* trigonal V4Cr2Mn3 (P-3m1): DFT (r2SCAN) resistivity times mean free path along worst axis 82.2 ×10⁻¹⁶ Ω m²
* ZrRuZn11 (C2/m): DFT (r2SCAN) resistivity times mean free path along worst axis 20.4 ×10⁻¹⁶ Ω m²
* tetragonal La2PbSe (I4_1/amd): r²SCAN+rVV10 resistivity times mean free path along worst axis 85.4 ×10⁻¹⁶ Ω m²
* tetragonal CrRh6Ga (P4/mmm): DFT (r2SCAN) resistivity times mean free path along worst axis 18.4 ×10⁻¹⁶ Ω m²
* Zr5Ge3B (P63/mcm): DFT (r2SCAN) resistivity times mean free path along worst axis 34.8 ×10⁻¹⁶ Ω m²
* YRuAl11 (C2/m): DFT (r2SCAN) resistivity times mean free path along worst axis 20.1 ×10⁻¹⁶ Ω m²
* tetragonal TaPd12Au3 (P4/mmm): DFT (r2SCAN) resistivity times mean free path along worst axis 19.2 ×10⁻¹⁶ Ω m², spin polarisation of current 3 %
* CuAu8Zn2 (C2/m): DFT (r2SCAN) resistivity times mean free path along worst axis 11.6 ×10⁻¹⁶ Ω m²